DFT results

[transition-state theory on rev-vdW-DF2//r2SCAN+rVV10] a-HfO2 (6.7 OH/nm²), reaction CoCp(CO)2 → Co(CO)2* + C5H5* (CoCp(CO)2 = dicarbonyl(cyclopentadienyl)cobalt), at a gas pressure of 10 Pa, in a 1.19 nm² simulation cell (remark: this method missed its lab check on sticking probabilities; a lower path may exist; one patch of a glass that a learned potential made; the saddle may be that of another motion; with estimated vibrations): log10 k_fwd (k_fwd in s⁻¹, adsorbed reactant) at 250 °C = -8.7